Simulation summary

Task: estimate the transition-state theory on rev-vdW-DF2//r2SCAN+rVV10 result for the reaction SiCl4(g) + H* → SiCl3* + HCl(g) (exchange with a surface group; the two bonds swap partners) at a surface Si atom on Si(111) with hydrogen termination (1.15 nm² surface cell) (remark: not checked against measurements).
Answer: log10 k for the surface reaction of the adsorbed reactant (k in s⁻¹, 800 °C) 2.0

Q: What does transition-state theory on RPBE//r2SCAN+rVV10 give for the reaction O-H* + (O)2WCl3* → (O)3WCl2* + HCl (later ligand exchange; following O-H* + WCl5 → O-WCl4* + HCl and then O-H* + O-WCl4* → (O)2WCl3* + HCl; the grafted W is bonded to two O of the surface) on a-SiO₂ surface, OH coverage 4.1 nm⁻² (surface cell area 1.45 nm²) (remark: r2SCAN+rVV10 missed its lab check on barriers; may be largely strain; one patch of a glass that a learned potential made)?
A: The log₁₀ of the first-order rate constant for barrier crossing at 100 °C, in s⁻¹ is -4.6, the log₁₀ of the first-order rate constant for barrier crossing at 200 °C, in s⁻¹ is -1.0, the log₁₀ of the first-order rate constant for barrier crossing at 300 °C, in s⁻¹ is 1.3 and the log₁₀ of the first-order rate constant for barrier crossing at 400 °C, in s⁻¹ is 2.9.